First-principles data

According to LAK on r²SCAN geometries, an O atom (bonded to 3 In at 2.07 to 2.10 Å) in amorphous In-Ga-Zn oxide (In:Ga:Zn = 4:1:1) (defect-free, quenched sample 1) (remark: such values missed their lab check; a learned potential made the glass) has a ¹⁷O quadrupolar coupling constant C_Q of 5.07 MHz. At the PBEsol level, W at the coincidence interface of Ru(0001) with Ta-terminated WC-type TaN(0001) (one solute atom per 1.01 nm², matched at 16:13 surface cells, rotated by 13.9°, TaN strained by 2.2% and 2.2%) (remark: the same calculation in r2SCAN missed its lab check; an idealized interface, with no sites tried inside the TaN; the conductor would break within itself first) shows a Rice-Wang change in work of separation per solute atom, solute on the Ru fracture surface (negative if embrittling) of -0.29 eV. At the PBEsol + Landauer transport level, the (11-21) twin boundary in WC-type WC (remark: the same calculation in r2SCAN missed its lab check on pure metals' clean boundaries) shows a specific resistance of 4.39 fΩ m², a mean electron reflectance of 57.4 % and a Landauer conductance divided by cross-sectional area of 0.1308 ×10¹⁵ S/m². According to optB88-vdW//r²SCAN+rVV10, the reaction Hf(NMe2)4 → Hf(NMe2)3* + NMe2* (Hf(NMe2)4 = tetrakis(dimethylamido)hafnium) at a full inhibitor layer of ethanol (bound by EtOH → C2H5O* + ½ H2; 5.7 per nm²), less one molecule per cell, on bare (0001) face of ruthenium (supercell area of 1.57 nm²) (remark: not checked against measurements; a product has no bond to the surface, and might desorb; the inhibitors move aside, over an unknown barrier) has a reaction energy before product desorption, relative to the separated reactants of -0.84 eV. At the r²SCAN + transition-state theory with an assumed prefactor level, a native Si interstitial in Mo₃Si (Pm3̄n, No. 223) (remark: this method missed its lab check on diffusion in compounds; its lowest form is Si on Mo's site plus Mo interstitial; a lower path may exist; the path's top is no true saddle, so the barrier is a little low) shows a log10(D_defect / cm² s⁻¹) at 300 °C of -6.9. At the r²SCAN+rVV10//rev-vdW-DF2 level, the ligand dissociation step Ir(hfac)(CO)(a) → Ir(CO)(a) + hfac(a) at the (111) face of Ir (hfac: hexafluoroacetylacetonate) (remark: the same calculation in rev-vdW-DF2 missed its lab check; DFT didn't follow the whole path) shows an activation barrier relative to the adsorbed reactant of 0.67 eV. At the LC-ωPBE-D3(BJ)/SMD//B3LYP-D4 level, the aqueous cleavage of the Ta-O bond of TaO(OH)2-OTaO(OH)2 (a cluster model of Ta2O5) by NH3 (3 further explicit waters, etchant at 1 mol/L, a path on which the metal first binds the new group) (remark: this method missed its lab check; the metal has fewer neighbors than in many solids, so may react far more easily than its film; the metal may hold too few waters; ωB97M-V's barriers on metals are below measured ones; forms with a further bridge, which can be much lower, were left out) shows a ΔG‡ at 25 °C (maximum rise in G from the reactants or any prior minimum) of 71.9 kJ mol⁻¹ and a log10 of the per-bond transition state theory rate in s⁻¹ at 25 °C in 1 M etchant of 0.2. According to PBEsol on r²SCAN geometries, interstitial Cu in W2C (P-31m) (remark: not checked against measurements) has a heat of solution of Cu from bulk copper of 3.28 eV. At the LDA level, t-phase ZrO₂ (space group P42/nmc) with 6.25 cation% Al and 6.25 cation% V (unstressed, disorder represented by a single Zr₂₈Al₂V₂O₆₄ quasirandom cell) (remark: the same calculation in r2SCAN+rVV10 missed its lab check; the tetragonal cell is distorted, and is tetragonal only on average) shows a direction-averaged clamped-strain static permittivity of 30.5, a lowest principal clamped static permittivity ε^S of 20.2, an intermediate principal component of the static permittivity tensor (clamped) of 34.1 and a largest principal static dielectric constant at fixed strain of 37.1. At the B2GP-PLYP-D3(BJ)//ωB97X-D3(BJ) level, the reaction VO₂Cl(g) + e⁻ → VOCl⁺(g) + O⁻(g) + e⁻ (remark: not checked against measurements) shows a thermodynamic threshold energy at 0 K of 13.31 eV. At the HSE06 level, a dangling bond on a Si atom bound to one O and two other Si atoms in the vicinity of the interface of HfO₂-capped nitrided SiO₂ on Si(001) (0.4 Å into the silicon from its upper (001) interface with SiO₂ (interface 1)) (remark: one site in one model; this method failed its lab check) shows a trap energy E_T − E_V for the +1/0 transition, referenced to the Si valence band of 0.29 eV, a thermodynamic transition level (+1/0), energy below the conduction band minimum of Si of 0.84 eV, a (+1/0) charge transition level above the VBM of amorphous SiO₂ of 4.06 eV, a (+1/0) charge transition level below the CBM of amorphous SiO₂ of 3.42 eV, a (+1/0) charge transition level above the VBM of amorphous HfO₂ of 3.36 eV and a (+1/0) charge transition level below the CBM of amorphous HfO₂ of 2.20 eV. According to CCSD(T)//ωB97X-D3(BJ), the bimolecular gas-phase abstraction step H + CoCl₂ → CoCl + HCl (remark: the same calculation in ωB97M-V missed its lab check on transition metals' reaction enthalpies; a large T1 diagnostic) has an enthalpy change of the reaction at 298 K of -13.6 kJ mol⁻¹.